Calculated properties

| compound | space group | system | functional | remark | result |
|---|---|---|---|---|---|
| wurtzite GaN | - | Mn at the Ga position complexed with B at the Ga position, charge -1, C1 symmetry, local vibrational mode: the 2nd highest of 7 | DFT-r2SCAN | may lie within the host's longitudinal optical band | angle of the motion from the c axis (for the defect's B) 38 degrees |
| rutile TiO2 | P42/mnm | Re on Ti's site, net spin 3 μB at charge 0 and 4 μB at charge -1 | HISS | the spin is unsure; depends on the cell's size; this method missed its lab check | transition level above valence band (0/-1) 3.40 eV; transition level below conduction band (0/-1) 0.76 eV |